Within r²SCAN on r²SCAN+rVV10 geometries, a surface Si atom (bonded to 4 O, and to Cl of the adsorbate; 1.5 Å below the adsorbate-free surface's top heavy atom) beside intact adsorbed AlMe2Cl on dehydrated a-SiO2 surface carrying free OH groups (1.4 per nm²) alongside strained, exposed Si atoms (coverage 0.69 × 10¹⁴ cm⁻²) (remark: one small patch, and a learned potential made the glass; the surface is metastable, as it has a lower form; at best metastable, as a reacted form is lower) is found to have a Bader charge of Si (ground state) of 3.17 e and a Bader charge of Si (with the core hole, counting its charge) of 3.11 e.
Within r²SCAN on r²SCAN+rVV10 geometries, a surface Si atom (bonded to 3 Si, and to N of the adsorbate; 0.4 Å below the adsorbate-free surface's top heavy atom) beside intact adsorbed HNMe2 on bare Si(100) in the p(2×2) buckled-dimer reconstruction (coverage 0.85 × 10¹⁴ cm⁻²) is found to have a Bader charge of Si (ground state) of 0.25 e and a Bader charge of Si (with the core hole, counting its charge) of -0.57 e.